Calculated properties

formula  symmetry  system  experimental value  method  result
InGaP2  P3m1  -  -  PET-MAD-S 1.6 (machine-learned potential)  isotropic shear modulus μ (Hill approximation) 38.16 GPa; E_Hill 97.09 GPa; C11 123.3 GPa; C12 49.86 GPa; C13 33.64 GPa; C33 158.8 GPa
HgSe2  No. 205  -  -  PET-MAD-S 1.6 (machine-learned potential)  isotropic shear modulus μ (Hill approximation) 9.75 GPa; E_Hill 27.34 GPa; C11 53.22 GPa; C12 43.37 GPa; C44 15.36 GPa
ordered PbTi0.5Hf0.5O3  No. 123  -  -  SevenNet-0 (machine-learned potential)  isotropic shear modulus μ (Hill approximation) 82.16 GPa; E_Hill 212.4 GPa; C11 276.9 GPa; C12 124.8 GPa; C13 107.7 GPa; C33 302.2 GPa
Ga3PSb2  No. 119  in the unit cell of Ga3AsSb2  -  MACE-MPA-0 (machine-learned potential)  isotropic shear modulus μ (Hill approximation) 28.82 GPa; E_Hill 71.47 GPa; C11 85.76 GPa; C12 13.62 GPa; C13 34.85 GPa; C33 74.89 GPa
InGa2N2As  No. 156  -  -  PET-OMat-S (machine-learned potential)  isotropic shear modulus μ (Hill approximation) 39.76 GPa; E_Hill 104.6 GPa; C11 147.4 GPa; C12 70.69 GPa; C13 54.07 GPa; C33 198.9 GPa
Co6PtPd  No. 123  -  -  SevenNet-0 (machine-learned potential)  isotropic shear modulus μ (Hill approximation) 48.36 GPa; E_Hill 131.5 GPa; C11 200.0 GPa; C12 135.9 GPa; C13 135.6 GPa; C33 196.2 GPa
ZnSiN2  No. 156  -  -  PET-OMAD-S (machine-learned potential)  isotropic shear modulus μ (Hill approximation) 93.90 GPa; E_Hill 240.4 GPa; C11 322.2 GPa; C12 123.6 GPa; C13 90.53 GPa; C33 388.7 GPa
ordered Sn0.5Si0.5O2  No. 216  -  -  SevenNet-0 (machine-learned potential)  isotropic shear modulus μ (Hill approximation) 23.74 GPa; E_Hill 66.09 GPa; C11 118.5 GPa; C12 93.64 GPa; C44 36.56 GPa; Poisson's ratio from the Hill-averaged bulk and shear moduli 0.392
Sr2FeMnO6  No. 225  -  -  PET-OMat-S (machine-learned potential)  isotropic shear modulus μ (Hill approximation) 79.77 GPa; E_Hill 196.8 GPa; C11 222.1 GPa; C12 73.48 GPa; C44 83.62 GPa; Poisson's ratio from the Hill-averaged bulk and shear moduli 0.233
YGaN2  No. 115  -  -  PET-MAD-S 1.6 (machine-learned potential)  isotropic shear modulus μ (Hill approximation) 42.80 GPa; E_Hill 116.5 GPa; C11 236.4 GPa; C12 70.63 GPa; C13 123.3 GPa; C33 156.9 GPa
ordered Sn0.2Ge0.8S  No. 8  -  -  MACE-MPA-0 (machine-learned potential)  isotropic shear modulus μ (Hill approximation) 15.50 GPa; E_Hill 41.00 GPa; Poisson's ratio from the Hill-averaged bulk and shear moduli 0.322; polycrystalline longitudinal sound velocity 3.721 km/s; shear sound speed (polycrystalline) 1.906 km/s; Debye temperature ΘD from the average sound velocity 226.3 K
Mn3Si  No. 221  -  -  PET-OMat-S (machine-learned potential)  isotropic shear modulus μ (Hill approximation) 68.29 GPa; E_Hill 168.6 GPa; C11 138.8 GPa; C12 89.50 GPa; C44 131.0 GPa; Poisson's ratio from the Hill-averaged bulk and shear moduli 0.235
TiIr3Al8  No. 65  -  -  MACE-MPA-0 (machine-learned potential)  isotropic shear modulus μ (Hill approximation) 58.53 GPa; E_Hill 153.3 GPa
LiSr3TaO6  No. 167  -  -  DFT (PBE)  isotropic shear modulus μ (Hill approximation) 47.40 GPa; E_Hill 121.2 GPa; C11 163.6 GPa; C12 74.12 GPa; C13 42.43 GPa
SrCd4La  No. 216  -  -  PET-MAD-S 1.6 (machine-learned potential)  isotropic shear modulus μ (Hill approximation) 31.61 GPa; E_Hill 78.51 GPa; C11 96.85 GPa; C12 27.62 GPa; C44 29.75 GPa
Ge5Si9  R3m  -  -  Tersoff (force field)  isotropic shear modulus μ (Hill approximation) 55.05 GPa; E_Hill 137.1 GPa; C11 172.0 GPa; C12 53.68 GPa; C13 43.37 GPa; C33 180.2 GPa
rock-salt RbH  -  -  -  DFT (PBEsol)  isotropic shear modulus μ (Hill approximation) 9.15 GPa; E_Hill 22.06 GPa; C11 28.39 GPa; C12 4.58 GPa; C44 7.66 GPa
β-HgS  -  -  C11 81.3 GPa (cubic), C12 62.2 GPa (β, 300 K), C44 26.4 GPa (β, 300 K)  DFT (LDA)  isotropic shear modulus μ (Hill approximation) 15.91 GPa; E_Hill 44.23 GPa; C11 77.73 GPa; C12 61.52 GPa; C44 24.93 GPa; Poisson's ratio from the Hill-averaged bulk and shear moduli 0.390
CaB6  No. 221  -  Young's modulus 451.11 GPa (293 K)  DFT (PBE)  isotropic shear modulus μ (Hill approximation) 84.98 GPa; E_Hill 214.3 GPa; C11 430.4 GPa; C12 9.09 GPa; C44 41.32 GPa; Poisson's ratio from the Hill-averaged bulk and shear moduli 0.261
Fe4Pd2PtNi  No. 12  -  -  MACE-MPA-0 (machine-learned potential)  isotropic shear modulus μ (Hill approximation) 74.34 GPa; E_Hill 195.3 GPa; Poisson's ratio from the Hill-averaged bulk and shear moduli 0.314; polycrystalline longitudinal sound velocity 5.070 km/s; shear sound speed (polycrystalline) 2.641 km/s; Debye temperature ΘD from the average sound velocity 370.1 K
V3In2N  P4132  -  -  PET-OMat-S (machine-learned potential)  isotropic shear modulus μ (Hill approximation) 65.61 GPa; E_Hill 172.5 GPa; C11 232.8 GPa; C12 116.3 GPa; C44 71.04 GPa; Poisson's ratio from the Hill-averaged bulk and shear moduli 0.315
tetragonal PbTiO3  No. 99  -  Young's modulus 81 GPa (298 K), C11 237 GPa (tetragonal), C12 90 GPa (tetragonal), C13 77 GPa (single crystal, Brillouin scattering), C33 60 GPa (single crystal, Brillouin scattering)  DFT (PBEsol)  isotropic shear modulus μ (Hill approximation) 46.75 GPa; E_Hill 117.6 GPa; C11 249.8 GPa; C12 104.2 GPa; C13 75.05 GPa; C33 51.50 GPa
YAlSc8Ga2N12  No. 12  -  -  PET-OMat-S (machine-learned potential)  isotropic shear modulus μ (Hill approximation) 131.2 GPa; E_Hill 319.8 GPa; Poisson's ratio from the Hill-averaged bulk and shear moduli 0.218; polycrystalline longitudinal sound velocity 8.724 km/s; shear sound speed (polycrystalline) 5.238 km/s; Debye temperature ΘD from the average sound velocity 768.1 K
As3SbSeTe5  No. 8  -  -  PET-OMAD-S (machine-learned potential)  isotropic shear modulus μ (Hill approximation) 19.18 GPa; E_Hill 49.41 GPa; Poisson's ratio from the Hill-averaged bulk and shear moduli 0.288; polycrystalline longitudinal sound velocity 3.150 km/s; shear sound speed (polycrystalline) 1.719 km/s; Debye temperature ΘD from the average sound velocity 189.8 K